Simulation summary

Within r²SCAN, TlBi2ScO6 (R3) is found to have a volume of 14.7 Å³/atom. Within r²SCAN, Ba2ThRuO6 (C2/m) is found to have a magnitude of ms(Ru) with SOC of 1.12 Bohr magnetons. Within r²SCAN, Ca3Pd7Sb4 (C2/m) is found to have a formation enthalpy of -0.79 eV/atom. Within r²SCAN shifted to the HSE06 gap, Tb2OS2 (P2_1/c) (remark: 4f levels left out) is found to have a direct-transition absorption onset at α = 1 × 10⁴ cm⁻¹ of 3.62 eV, a theoretical onset–gap separation (E_onset − E_gap) of 0.13 eV, a direct-transition absorption onset at α = 10 × 10⁴ cm⁻¹ of 4.07 eV, an α_direct at λ = 589 nm of 0.00 per μm and an ideal solar cell efficiency η (thickness L = 0.5 μm, direct absorption) of 0.8 %. Sc2Pd3Sn2 (R3m) was studied in r²SCAN, where its worst-axis resistivity scaling figure of merit ρ0 × λ equals 16.7 ×10⁻¹⁶ Ω m². Sr2Ag4ZnIn3 (P-4m2) was studied in r²SCAN, where its density of states at the Fermi level equals 0.56 per eV per atom. Within r²SCAN, TmRhAl (Pnma) is found to have a formation enthalpy of -1.02 eV/atom. Within HSE, KTlCO3 (C2/c) is found to have a theoretical VBM–CBM gap of 4.53 eV. Ba2AgPuO6 (C2/m) was studied in r²SCAN, where its volume equals 16.0 Å³/atom. Ba6Co11Ga2O26 (P-3m1) was studied in r²SCAN+U, where its valence-band effective DOS at room temperature equals 8.2e+20 cm⁻³, its spacing between the uppermost valence band and the next one of like spin equals 0.00 eV and its energy distance to the opposite-spin VBM equals 0.12 eV. Fe(N2H4)(PO4) (Pccn) was studied in r²SCAN shifted to the HSE06 gap, where its refractive index n along [100] at λ = 589 nm equals 1.79, its refractive index along the b axis at 589 nm equals 1.89 and its refractive index along the c axis at 589 nm equals 1.84. Within r²SCAN, La2Ag3Al (Fmmm) is found to have a worst-axis resistivity scaling figure of merit ρ0 × λ of 18.2 ×10⁻¹⁶ Ω m². Within r²SCAN+rVV10, FrLi2Bi (Pmmn) is found to have a conduction-band effective mass of 0.14 m0. Co2O(PO4) (C2/c) was studied in r²SCAN+U, where its second-order elastic constant C11 equals 279 GPa, its second-order elastic constant C12 equals 124 GPa, its second-order elastic constant C13 equals 103 GPa, its second-order elastic constant C22 equals 264 GPa, its second-order elastic constant C23 equals 100 GPa and its second-order elastic constant C33 equals 219 GPa. Ba2Zn3In4Ge (P-4m2) was studied in r²SCAN, where its absorption cross section per unit volume of a small sphere in water from 400 to 700 nm equals 15 μm²/μm³ and its absorption cross section per unit volume of a small sphere in water from 700 to 1350 nm equals 5.7 μm²/μm³. La2AuGe3 (Fmmm) was studied in r²SCAN, where its density of states at the Fermi level equals 0.34 per eV per atom. NbV2Pd8 (C2/m) was studied in r²SCAN, where its Vzz(Nb) equals -1.96 ×10²¹ V/m², its EFG asymmetry parameter η at the Nb site equals 0.91, its magnitude of e²qQ/h at the Nb site equals 15.2 MHz, its Nb NQR frequency ν_NQR (highest line) equals 2.35 MHz, its Vzz(V) equals -0.84 ×10²¹ V/m² and its EFG asymmetry parameter η at the V site equals 0.85. Y4Co2Pd (Cm) was studied in r²SCAN, where its mean Bader basin volume V_Bader of Y equals 19.4 Å³, its mean Bader basin volume V_Bader of Co equals 27.6 Å³ and its mean Bader basin volume V_Bader of Pd equals 32.2 Å³. Rb2Se (Pnma) was studied in r²SCAN+rVV10, where its conduction-band effective mass equals 0.29 m0. The 121Sb Mössbauer spectrum of SbO2H5Cl6 (C2/c) was studied in r²SCAN+rVV10, where its Sb isomer shift relative to InSb equals 4.70 mm/s, its quadrupolar coupling constant at the Sb nucleus equals 1.92 mm/s, its Vzz(Sb) equals -4.39 ×10²¹ V/m² and its EFG asymmetry parameter η at the Sb site equals 0.33. Within r²SCAN, TaIrSi (P2_1/m) is found to have a Ta 5d partial density of states at the Fermi level per eV per Ta atom of 0.55, an Ir 5d partial density of states at the Fermi level per eV per Ir atom of 0.26 and a Si 3p partial density of states at the Fermi level per eV per Si atom of 0.060. Within r²SCAN, the 193Ir Mössbauer spectrum of Rh6IrPd (C2/m) is found to have an Ir IS vs. Ir metal of 0.80 mm/s. AgAuBi6 (R-3) was studied in r²SCAN+rVV10, where its first-neighbor distance r(Au–Bi) equals 2.89 Å and its first-neighbor distance r(Ag–Bi) equals 2.92 Å. Sc2NiAg (P4/mmm) was studied in r²SCAN, where its formation enthalpy equals -0.30 eV/atom.